With r²SCAN shifted to the HSE06 gap, we obtain for Na2MnRh2Se6 (C2/m) an index of refraction at 589 nm almost perpendicular to the ab-plane of 3.01, a RI at 589 nm (vibration direction 23° from b) of 3.65 and a refractive index n at 23° from [100] (λ = 589 nm) of 4.08.
Calculations on KCeP4O12 (P21/c) with r²SCAN+U shifted to the HSE06 gap yield a n<sub>b</sub>(589 nm) of 1.55, a n (E ∥ a, λ = 589 nm) of 1.56 and an index of refraction at 589 nm for light polarized perpendicular to the ab-plane of 1.58.
Calculations on Br₂FU (#160) with r²SCAN+rVV10 shifted to the HSE06 gap yield an ordinary index n<sub>o</sub> at 589 nm (E ⊥ c) of 2.08 and a refractive index at 589 nm for light polarized along c of 1.96.
With r²SCAN shifted to the HSE06 gap, we obtain for perovskite CaSnO<sub>3</sub> a n (E ∥ a, λ = 589 nm) of 1.95, a n<sub>b</sub>(589 nm) of 1.95 and a refractive index at 589 nm for light polarized along c of 1.96.
Calculations on monoclinic Ga<sub>2</sub>V<sub>2</sub>O<sub>7</sub> (C2/c) with r²SCAN+U shifted to the HSE06 gap yield a principal refractive index at 589 nm (axis inclined 37° to c) of 2.06, a n<sub>b</sub>(589 nm) of 2.13 and a refractive index n at 22° from [100] (λ = 589 nm) of 3.12.
Calculations on rhombohedral AgCoS<sub>2</sub> (R3m) with r²SCAN shifted to the HSE06 gap yield an ordinary index n<sub>o</sub> at 589 nm (E ⊥ c) of 4.63 and a refractive index at 589 nm for light polarized along c of 5.06.
With r²SCAN shifted to the HSE06 gap with spin–orbit coupling, we obtain for tetragonal LiUO<sub>2</sub>(AsO<sub>4</sub>)·4H<sub>2</sub>O (P4/n) an ordinary index n<sub>o</sub> at 589 nm (E ⊥ c) of 1.59 and a refractive index at 589 nm for light polarized along c of 1.68.
With r²SCAN+rVV10 shifted to the HSE06 gap, we obtain for monoclinic Rb<sub>2</sub>Y<sub>2</sub>HfSe<sub>6</sub> (C2/m) an index of refraction at 589 nm for light polarized perpendicular to the ab-plane of 2.34, a n (E ∥ a, λ = 589 nm) of 2.60 and a n<sub>b</sub>(589 nm) of 2.61.